Task: estimate the LAK on r2SCAN geometries result for an In atom (bonded to 5 O; 3.62 Å from the defect) at an O vacancy holding one H (charge -1; as H on metal; the missing O was bonded to 2 In, 1 Ga and 1 Zn; nearest metals In at 1.9 Å, Ga at 1.9 Å, Zn at 2.0 Å, In at 2.7 Å and Ga at 3.6 Å) in InGaZnO4 quenched into the amorphous state at 270 K ps⁻¹ (remark: such values missed their lab check, which had only other elements; a learned potential made the glass; it may ionize in a larger cell; metals trap two of the electrons, and in HSE06 such forms are almost never as stable as charge +1; the sign means little, as η is near 1).
Answer: ¹¹⁵In quadrupolar coupling constant C_Q 268 MHz

Q: What does DFT-r2SCAN give for an In atom (bonded to 5 O; 3.80 Å from the defect) at an O vacancy (charge +2; the missing O was bonded to 1 In, 1 Ga and 2 Zn; nearest metals Zn at 2.1 Å, In at 2.5 Å, Ga at 2.6 Å, Zn at 2.7 Å and Zn at 3.5 Å) in amorphous In-Ga-Zn oxide (In:Ga:Zn = 4:2:3) (remark: such values missed their lab check, which had only other elements; a learned potential made the glass; includes a lasting rearrangement of the glass)?
A: The ¹¹⁵In quadrupolar coupling constant C_Q is -288 MHz and the electric field gradient asymmetry parameter is 0.66.

Q: What does HSE06 on r2SCAN geometries give for an In atom (bonded to 5 O; 2.82 Å from the defect) at interstitial H (charge -1; as H on metal; nearest metals Zn at 1.7 Å, In at 2.0 Å, In at 2.8 Å, In at 3.0 Å and Zn at 3.1 Å) in a-InGaZnO (In:Ga:Zn = 5:1:6) (remark: such values missed their lab check, which had only other elements; a learned potential made the glass; usually not the lowest form at this charge)?
A: The ¹¹⁵In quadrupolar coupling constant C_Q is -159 MHz.

Q: What does LAK on r2SCAN geometries give for an In atom (bonded to 6 O; 3.91 Å from the defect) at interstitial H (charge -1; as H on metal; nearest metals Zn at 1.6 Å, Zn at 1.9 Å, Zn at 2.6 Å, Ga at 2.8 Å and Zn at 3.2 Å) in a-InGaZnO (In:Ga:Zn = 1:1:2) (remark: such values missed their lab check, which had only other elements; a learned potential made the glass; usually not the lowest form at this charge)?
A: The ¹¹⁵In quadrupolar coupling constant C_Q is -293 MHz.

Task: estimate the LAK on r2SCAN geometries result for an In atom (with a share of the trapped electrons; neighbours O at 2.06, 2.06, 2.12 and 2.23 Å; nearest metal Zn at 2.82 Å; 1.92 Å from the defect) at an O vacancy (charge 0; the missing O was bonded to 1 In and 3 Zn; nearest metals Zn at 1.5 Å, Zn at 1.7 Å, In at 1.9 Å, Zn at 2.5 Å and Zn at 3.6 Å) in a-InGaZnO (In:Ga:Zn = 1:1:4) (remark: such values missed their lab check, which had only other elements; a learned potential made the glass).
Answer: ¹¹⁵In quadrupolar coupling constant C_Q -199 MHz and electric field gradient asymmetry parameter 0.48

Q: What does LAK on r2SCAN geometries give for an In atom (neighbours O at 2.06, 2.12, 2.21, 2.24, 2.24 and 2.63 Å; nearest metal In at 3.23 Å; 2.68 Å from the defect) at interstitial H (charge +1; as a hydroxyl; nearest metals In at 2.7 Å, In at 2.7 Å, In at 2.8 Å, In at 2.8 Å and In at 2.9 Å) in a-InGaZnO (In:Ga:Zn = 10:1:1) (remark: such values missed their lab check, which had only other elements; a learned potential made the glass)?
A: The ¹¹⁵In quadrupolar coupling constant C_Q is -217 MHz and the electric field gradient asymmetry parameter is 0.68.

Q: What does HSE06 on r2SCAN geometries give for an In atom (bonded to 6 O; 3.87 Å from the defect) at an O vacancy holding one H (charge -1; as H on metal; the missing O was bonded to 2 In and 1 Ga; nearest metals Ga at 1.5 Å, In at 1.7 Å, In at 2.3 Å, Ga at 3.8 Å and In at 3.9 Å) in a-InGaZnO (In:Ga:Zn = 2:1:1) (remark: such values missed their lab check, which had only other elements; a learned potential made the glass; metals trap two of the electrons, and in HSE06 such forms are almost never as stable as charge +1)?
A: The ¹¹⁵In quadrupolar coupling constant C_Q is 146 MHz.

Q: What does LAK on r2SCAN geometries give for an In atom (bonded to 5 O and 1 H; to 6 O without the defect; 2.01 Å from the defect) at interstitial H (charge -1; as H on metal; nearest metals In at 1.9 Å, In at 2.0 Å, Zn at 3.1 Å, Zn at 3.2 Å and In at 3.3 Å) in amorphous In-Ga-Zn oxide (In:Ga:Zn = 2:1:2) (remark: such values missed their lab check, which had only other elements; a learned potential made the glass; the structure isn't a minimum in HSE06; usually not the lowest form at this charge)?
A: The ¹¹⁵In quadrupolar coupling constant C_Q is 142 MHz.

Task: estimate the DFT-r2SCAN result for an In atom (bonded to 6 O; 3.96 Å from the defect) at an O vacancy holding one H (charge +1; as H on metal; the missing O was bonded to 3 In and 1 Zn; nearest metals Zn at 1.8 Å, In at 2.2 Å, In at 2.3 Å, In at 2.5 Å and In at 3.6 Å) in a-InGaZnO (In:Ga:Zn = 5:1:3) (remark: such values missed their lab check, which had only other elements; a learned potential made the glass).
Answer: ¹¹⁵In quadrupolar coupling constant C_Q 188 MHz and electric field gradient asymmetry parameter 0.85

Task: estimate the DFT-r2SCAN result for an In atom (bonded to 5 O; 2.73 Å from the defect) at interstitial H (charge +1; as a hydroxyl; nearest metals In at 2.5 Å, In at 2.7 Å, In at 2.7 Å, Zn at 2.8 Å and Zn at 2.9 Å) in amorphous In-Zn oxide (In:Zn = 1:1) (remark: such values missed their lab check, which had only other elements; a learned potential made the glass; includes a lasting rearrangement of the glass; the sign means little, as η is near 1).
Answer: ¹¹⁵In quadrupolar coupling constant C_Q -217 MHz and electric field gradient asymmetry parameter 0.91

Q: What does LAK on r2SCAN geometries give for an In atom (bonded to 6 O; 3.24 Å from the defect) at interstitial H (charge -1; as a hydroxyl; nearest metals In at 2.7 Å, In at 2.8 Å, In at 2.9 Å, In at 3.0 Å and In at 3.1 Å) in amorphous In2O3 (a-In2O3) (remark: such values missed their lab check, which had only other elements; a learned potential made the glass; it may ionize in a larger cell; metals trap two of the electrons, and in HSE06 such forms are almost never as stable as charge +1)?
A: The ¹¹⁵In quadrupolar coupling constant C_Q is 93 MHz.

Task: estimate the LAK on r2SCAN geometries result for an In atom (bonded to 6 O at 2.12 to 2.26 Å) in a-InGaZnO (In:Ga:Zn = 4:1:1) (pristine, quenched model 3) (remark: such values missed their lab check, which had only other elements; a learned potential made the glass; the sign means little, as η is near 1).
Answer: ¹¹⁵In quadrupolar coupling constant C_Q 113 MHz

Q: What does DFT-r2SCAN give for an In atom (bonded to 5 O at 2.04 to 2.24 Å) in a-InGaZnO (In:Ga:Zn = 3:2:1) (pristine, quenched model 2) (remark: such values missed their lab check, which had only other elements; a learned potential made the glass)?
A: The ¹¹⁵In quadrupolar coupling constant C_Q is -256 MHz and the electric field gradient asymmetry parameter is 0.52.

Task: estimate the LAK on r2SCAN geometries result for an In atom (neighbours O at 2.09, 2.11, 2.13 and 2.58 Å; H at 1.88 Å; nearest metal In at 3.37 Å; 1.88 Å from the defect) at an O vacancy holding one H (charge +1; as H on metal; the missing O was bonded to 3 In; nearest metals In at 2.0 Å, In at 2.1 Å, In at 2.8 Å, In at 3.3 Å and In at 3.7 Å) in amorphous In-Zn-O with In:Zn = 2:1 (remark: such values missed their lab check, which had only other elements; a learned potential made the glass).
Answer: ¹¹⁵In quadrupolar coupling constant C_Q -179 MHz and electric field gradient asymmetry parameter 0.64

Task: estimate the HSE06 on r2SCAN geometries result for an In atom (bonded to 5 O; 2.94 Å from the defect) at interstitial H (charge -1; as a hydroxyl; nearest metals Zn at 2.4 Å, Zn at 2.4 Å, In at 2.6 Å, In at 2.7 Å and In at 2.9 Å) in a-InGaZnO (In:Ga:Zn = 3:1:2) (remark: such values missed their lab check, which had only other elements; a learned potential made the glass; the structure isn't a minimum in HSE06; it may ionize in a larger cell; metals trap two of the electrons, and in HSE06 such forms are almost never as stable as charge +1; includes a lasting rearrangement of the glass).
Answer: ¹¹⁵In quadrupolar coupling constant C_Q -104 MHz

Task: estimate the DFT-r2SCAN result for an In atom (bonded to 7 O; to 6 O without the defect; 3.52 Å from the defect) at interstitial H (charge -1; as H on metal; nearest metals Zn at 1.6 Å, Zn at 1.7 Å, In at 2.6 Å, In at 2.7 Å and In at 3.5 Å) in amorphous In-Ga-Zn oxide (In:Ga:Zn = 3:1:1) (remark: such values missed their lab check, which had only other elements; a learned potential made the glass; usually not the lowest form at this charge; includes a lasting rearrangement of the glass).
Answer: ¹¹⁵In quadrupolar coupling constant C_Q -207 MHz and electric field gradient asymmetry parameter 0.65